Zn$_{4}$Ca$_{5}$Ge (P4/mmm); r2SCAN; resistivity times mean free path along worst axis 19.9 ×10⁻¹⁶ Ω m²
NiBa$_{2}$P$_{3}$ (P2$_{1}$/c); r2SCAN; resistivity times mean free path along worst axis 73.5 ×10⁻¹⁶ Ω m²
AlMgSc$_{6}$ (P4/mmm); r2SCAN; resistivity times mean free path along worst axis 30.3 ×10⁻¹⁶ Ω m²; spin polarisation of current -1 %
NiCoNbB$_{2}$ (I$\bar{4}$m2); r2SCAN; resistivity times mean free path along worst axis 12.3 ×10⁻¹⁶ Ω m²
Mn$_{7}$Cr$_{2}$Sc$_{3}$ (C2); r2SCAN; resistivity times mean free path along worst axis 65.7 ×10⁻¹⁶ Ω m²
RuSc$_{2}$Ge$_{2}$ (P4/mbm); r2SCAN; resistivity times mean free path along worst axis 36.7 ×10⁻¹⁶ Ω m²
Cr$_{3}$WB$_{2}$ (Fmm2); r2SCAN; resistivity times mean free path along worst axis 15.6 ×10⁻¹⁶ Ω m²
Pt$_{3}$YBa$_{4}$O$_{12}$ (C2/m); r2SCAN; resistivity times mean free path along worst axis 161 ×10⁻¹⁶ Ω m²; spin polarisation of current -85 %
RuNi$_{3}$B$_{2}$ (C2/m); r2SCAN; resistivity times mean free path along worst axis 20.3 ×10⁻¹⁶ Ω m²
Sc2MgGaC (P4/mmm); r2SCAN; resistivity times mean free path along worst axis 14.6 ×10⁻¹⁶ Ω m²
CaAg9Bi2 (R-3m); r2SCAN; resistivity times mean free path along worst axis 20.8 ×10⁻¹⁶ Ω m²
UTh$_{2}$Sr$_{3}$N$_{6}$ (C2/m); r2SCAN; resistivity times mean free path along worst axis 51.0 ×10⁻¹⁶ Ω m²
ordered NiSb$_{0.75}$As$_{0.25}$ (P$\bar{6}$m2); r2SCAN; resistivity times mean free path along worst axis 15.4 ×10⁻¹⁶ Ω m²
bismuth arsenide (BiAs) (R3m); r2SCAN+rVV10; resistivity times mean free path along worst axis 970 ×10⁻¹⁶ Ω m²
Ba$_{6}$SbI$_{3}$Br$_{2}$ (C2/m); r2SCAN+rVV10; resistivity times mean free path along worst axis 28.6 ×10⁻¹⁶ Ω m²
Be$_{3}$MnTi$_{4}$ (P4/mmm); r2SCAN; resistivity times mean free path along worst axis 67.0 ×10⁻¹⁶ Ω m²
Cr$_{3}$Fr$_{2}$Se$_{6}$ (C2/m); r2SCAN+rVV10; resistivity times mean free path along worst axis 271 ×10⁻¹⁶ Ω m²; spin polarisation of current 45 %
Zn$_{3}$Cu$_{2}$V (P4/mmm); r2SCAN; resistivity times mean free path along worst axis 43.7 ×10⁻¹⁶ Ω m²
GaCa$_{4}$N (Cmcm); r2SCAN+rVV10; resistivity times mean free path along worst axis 169 ×10⁻¹⁶ Ω m²; spin polarisation of current 34 %
Ga$_{3}$Rh$_{2}$NiTi$_{3}$ (P$\bar{6}$2m); r2SCAN; resistivity times mean free path along worst axis 170 ×10⁻¹⁶ Ω m²
Cu$_{2}$Ni$_{7}$Sc$_{3}$ (R$\bar{3}$m); r2SCAN; resistivity times mean free path along worst axis 17.7 ×10⁻¹⁶ Ω m²
Rh$_{6}$NiCr$_{5}$ (Immm); r2SCAN; resistivity times mean free path along worst axis 17.9 ×10⁻¹⁶ Ω m²
CoMnB (Pnma); r2SCAN; resistivity times mean free path along worst axis 17.5 ×10⁻¹⁶ Ω m²; spin polarisation of current 49 %
Y$_{8}$CAs$_{4}$S$_{3}$ (R$\bar{3}$m); r2SCAN; resistivity times mean free path along worst axis 27.9 ×10⁻¹⁶ Ω m²